Formula  Case  Functional  Remark  Initial-state Ga 1s binding-energy shift (relative to its element's mean in the defect-free film) [eV]  Initial-state Ga 1s binding-energy shift (relative to the same atom without the defect) [eV]
amorphous InGaZnO4  Ga atom (bonded to 4 O; 3.46 Å from the defect) at interstitial H (charge -1; as H on metal; nearest metals Zn at 1.7 Å, Zn at 1.7 Å, Ga at 2.8 Å, Zn at 3.4 Å and Ga at 3.5 Å)  r2SCAN meta-GGA  not checked against measurements; a learned potential made the glass; usually not the lowest form at this charge; includes a lasting rearrangement of the glass; without the cell's charged background, about 0.2 eV higher per unit of positive charge; with the core hole its sign may differ  -0.40  -0.05